First-principles data

| compound | symmetry | theory | remark | formation energy per atom [eV per atom] |
|---|---|---|---|---|
| trigonal YInGa₂N₄ | P3m1, No. 156 | HSE06 | doubtful: it includes the strain energy of another functional's geometry | -0.51 |
| rhombohedral GaAl₂B₂Sb₅ | R3m, No. 160 | HSE06 | - | 0.14 |
| hexagonal NbCoSi | P-62m, No. 189 | r2SCAN | - | -0.58 |
| cubic NiInGe | F-43m, No. 216 | HSE06 | doubtful: it includes the strain energy of another functional's geometry | -0.16 |
| monoclinic Nb₂VCN₂ | Cm, No. 8 | LDA | doubtful: it includes the strain energy of another functional's geometry | -1.11 |
| trigonal ScAgSe₂ | P3m1, No. 156 | r2SCAN | - | -1.27 |
| ScCu4Ga | F-43m | r2SCAN | - | -0.29 |
| cubic Ba₂LaBiO₆ | Fm-3m, No. 225 | PBEsol | - | -2.41 |
| tetragonal V₃Rh₂Pt | P4/mmm, No. 123 | LDA | doubtful: it includes the strain energy of another functional's geometry | -0.42 |
| tetragonal Ba₄Zn | I4/mmm, No. 139 | PET-OMAD-S (machine-learned potential) | - | -0.05 |
| SbSeO | I4/mmm | r2SCAN | - | -0.66 |
| hexagonal LaCuO₂ | P6₃/mmc, No. 194 | r2SCAN | - | -2.50 |
| MgHgPb2As3P | P1 | PET-OMAD-S+D3(BJ) (machine-learned potential) | - | 0.14 |
| monoclinic ZrSn₂S₅Se | Cm, No. 8 | SCAN+rVV10 | - | -0.87 |
| CsSrAs | P4/nmm | PET-OMAD-S (machine-learned potential) | - | -0.82 |
| tetragonal Zn₂OS | I-42d, No. 122 | AM05 | doubtful: it includes the strain energy of another functional's geometry | -1.00 |
| tetragonal Mn₂Ni₃Ag | P4/mmm, No. 123 | PET-OMat-S (machine-learned potential) | - | 0.02 |
| HfZr4VN6 | P3m1 | r2SCAN | not the ground state; doubtful | -1.77 |
| Y4GaSi3 | Cm | PBEsol | doubtful: it relaxed to a cell whose proportions differ from the given one's by over 8% | -0.89 |
| cubic MnIrCoGe | F-43m, No. 216 | LDA | - | -0.12 |
| tetragonal Mg₃BeN₂O | P4/mmm, No. 123 | RPA@r2SCAN | - | -1.51 |
| monoclinic ordered Ca₂Zn₀.₅Cd₀.₅As₂ | Cm, No. 8 | rev-vdW-DF2 | doubtful: it includes the strain energy of another functional's geometry | -0.97 |
| LiSr2CuSb2 | P-6m2 | HSE06 | doubtful: it includes the strain energy of another functional's geometry | -0.95 |
| tetragonal Fe₅S₄ | I4/m, No. 87 | r2SCAN | - | -0.39 |